First-principles data

- Si(110) covered with hydrogen except at the reacting site, band of the Si-H stretch of SiH2 bonded to Cl and Si (2 modes per cell) at the reacting site before the step SiH2Cl* → SiH* + HCl(g) (at two bonded surface atoms (Si-SiH2Cl and Si-H)), cell area 1.3 nm²: r2SCAN+rVV10 harmonic wavenumber of the lowest mode in the band 2210 1/cm, maximum harmonic wavenumber among the band's modes 2242 1/cm